Zn<sub>2</sub>Cu<sub>2</sub>La [I4/mmm] by BEEF-vdW → softest optical mode frequency at q = 0 (negative if unstable) 85.08 cm^-1
CaMg<sub>2</sub>BN<sub>3</sub> [P6<sub>3</sub>/mmc], -0.5% biaxial strain parallel to (0001) by PBEsol → softest optical mode frequency at q = 0 (negative if unstable) 44.69 cm^-1